Calculated properties

r²SCAN predicts that Ni₄SiGe₃ (space group Pm, No. 6) (-2.4% biaxial strain in the (100) plane, other dimensions held) has a density of states N(E) averaged over approximately EF ± 0.2 eV of 0.259 states/eV per atom.